Computed values

Ca₂Si₂AsP₂Cl₃ [Cm, no. 8] by GGA-PBEsol -> density ρ 2.632 g/cm³, mean nearest-neighbor separation 2.397 Å, lattice parameter along the a axis 18.38 Å, unit-cell edge length b 3.980 Å, c-axis lattice parameter 6.639 Å, angle between the a and c axes of the conventional cell 99.50 degrees
Hf3NbFe8 [P3m1], +1.6% uniaxial strain along [0001] by LAK -> magnetic moment per atom 1.31 μB per atom
WTiO₅ [Pmn2₁, no. 31] by PET-MAD-S 1.6 (machine-learned potential) -> lowest optical phonon frequency at Γ (imaginary shown as negative) 26.58 cm-1
ordered Mg₀.₅Zn₀.₅O [C2, no. 5] by rigid-ion Morse (force field) -> V/N 11.9 Å3/atom
WGeSi [I4mm, no. 107], +1.5% biaxial strain parallel to (001) by GGA-PBE (remark: without LO-TO splitting) -> highest Γ-point phonon frequency 357 cm-1
ordered Si₀.₅Ge₀.₅ [P2₁/m, no. 11], -1.2% biaxial strain parallel to (001) by B3LYP -> theoretical lowest direct band-gap energy E_dir 1.691 eV
GeSc₂SeTe₃ [Imm2, no. 44], +3% uniaxial deformation along [001] by PET-OMAD-S (machine-learned potential) -> strain energy 5.288 meV/atom, uniaxial stress (tension positive) 1.821 GPa
carbon (C), two-dimensional (2D) nanosheet, -2% in-plane uniaxial strain perpendicular to the shortest lattice vector by AIREBO (force field) (remark: without LO-TO splitting) -> highest Γ-point phonon frequency 1947 cm-1